Calculated properties

BaAg2MnS4 (space group I222) | PBEsol | density of states within about 0.2 eV of the Fermi energy 0.372 states/eV per atom | spin polarization P close to the Fermi level 86.34 % | highest spin moment of any atom 2.852 μB
orthorhombic TaRuAl (space group Amm2) | LDA (remark: doubtful: it includes the strain energy of another functional's geometry) | heat of formation -0.31 eV per atom
rhombohedral Sc$_3$IrO$_6$ (space group R-3) | MS1 (remark: doubtful: it includes the strain energy of another functional's geometry) | heat of formation -2.88 eV per atom
tetragonal Ca$_4$Sb$_2$S (space group I-42d) | HSE06 | unit-cell edge length a 9.154 angstrom | c-axis lattice parameter 9.526 angstrom | theoretical density 3.627 g/cm3 | mean nearest-neighbour (NN) spacing 2.976 angstrom | shortest S–X distance (X in the first shell) 2.940 angstrom | longest S bond length in the first coordination shell 2.940 angstrom
tetragonal Ta$_4$RhNi (space group I422) | LDA | heat of formation -0.28 eV per atom
triclinic C$_{11}$H$_{13}$ClN$_2$O (space group P-1) | optB88-vdW | calculated bandgap 3.15 eV
PtMo2Se2Te4 (space group P-6m2), -1% biaxial strain in the (0001) plane | r2SCAN+rVV10 | average volume per atom 25.1 Å³/atom
tetragonal Ru$_2$RhCo$_4$Ni (space group P4/mmm) | r2SCAN (remark: doubtful) | G$_{VRH}$ 82.73 GPa | Young's modulus (Voigt–Reuss–Hill average) 218.6 GPa | single-crystal elastic constant C11 269.5 GPa | single-crystal elastic constant C12 150.5 GPa | single-crystal elastic constant C13 186.8 GPa | single-crystal elastic constant C33 248.4 GPa
spinel CuRh$_2$Se$_4$, under biaxial strain of -2.25% in the (100) plane | MACE-MPA-0 (machine-learned potential) | strain-induced change in total energy 8.368 meV/atom | mean in-plane stress (negative in compression) -2.994 GPa
Cd4ZnO5 (space group R3m), at 8 GPa | HSE06 | power reflection coefficient at 589 nm 15.97 % | refractive index at 589 nm 2.130 | extinction coefficient κ (λ = 589 nm) 0.586 | refractive index at 193 nm 1.862 | extinction coefficient κ (λ = 193 nm) 0.485
tetragonal Mn$_2$Co$_5$Pt (space group P4mm) | PBEsol+DMFT | largest lasting magnetic moment of any d shell in the paramagnetic regime 3.503 μB | maximum short-time (τ = 0) d-shell moment 3.678 μB
hexagonal Lu$_4$InGaN$_2$ (space group P-6m2), in the Y$_4$InGaN$_2$ lattice | PET-OMat-S (machine-learned potential) | bulk elastic modulus 61 GPa
hexagonal Sc$_3$CuGa$_3$Ge$_2$ (space group P-62m) | MACE-MPA-0 (machine-learned potential) | G$_{VRH}$ 46.34 GPa | Young's modulus (Voigt–Reuss–Hill average) 119.6 GPa | single-crystal elastic constant C11 138.4 GPa | single-crystal elastic constant C12 76.61 GPa | single-crystal elastic constant C13 63.45 GPa | single-crystal elastic constant C33 172.5 GPa
tetragonal MgPbHg$_2$Te$_4$ (space group I-42m) | r2SCAN | calculated bandgap 0.45 eV
tetragonal CsKCa$_2$Sb$_2$ (space group P4mm) | r2SCAN | heat of formation -0.99 eV per atom
monoclinic Ba$_4$TeSI$_2$ (space group P2/m) | HSE06 | density of states within about 0.4 eV of the Fermi energy 0.419 states/eV per atom
cubic NiMo (space group Pm-3m) | LDA (remark: without LO-TO splitting) | highest-frequency Γ mode without LO–TO splitting 72 cm⁻¹
HfS6SnTi (space group R-3, No. 148), R-3 configuration, 100% heteroatomic pairs | rev-vdW-DF2 | average volume per atom 21.7 Å³/atom
orthorhombic FeTi$_2$Si$_2$ (space group Immm), under +4.5% shear between [001] and [010] | PBEsol+DMFT | largest lasting magnetic moment of any d shell in the paramagnetic regime 0.347 μB | maximum short-time (τ = 0) d-shell moment 1.748 μB | mass enhancement factor 1.314
tetragonal FeRh$_4$AuGa$_2$ (space group P4/mmm), under biaxial strain of -1.5% in the (001) plane | PBEsol | strain-induced change in total energy 2.250 meV/atom | mean in-plane stress (negative in compression) -1.737 GPa
hexagonal NbCu$_3$Al$_2$ (space group P6$_3$/mmc) | AM05 | density of states within about 0.4 eV of the Fermi energy 0.387 states/eV per atom
orthorhombic scandium(III) telluride (space group Fddd) | r2SCAN | calculated bandgap 0.36 eV
trigonal Co$_3$Pt$_2$Ni (space group P3m1) | OFR2 (remark: doubtful: it includes the strain energy of another functional's geometry) | heat of formation 0.03 eV per atom
Li2YScTe4 (space group Cmmm) | r2SCAN | average volume per atom 27.1 Å³/atom